With RPBE, we obtain for a NbNi2Si2(001) slab [I4/mmm] an E_ad of H using RPBE of -0.49 eV, an E_ad of O using RPBE of -0.56 eV and a difference in energy of adsorption (H minus O) at the GGA-RPBE level of 0.07 eV.